DFT results

HSE06 gives Si on Hf's site in a stack of amorphous HfO2 and amorphous SiO2 between TiN(001) electrodes with 1.7 more O per nm² (3.4 Å from the electrode's outer plane at interface 1 (with the amorphous HfO2), in the amorphous HfO2, at a site bonded to 1 N + 6 O, 8.6×10¹³ per cm²) (remark: one site in one model) a defect-induced gain in Bader electrons of the electrode of -0.04 and a charge state of the Si atom by Bader charge partitioning of 3.28 e.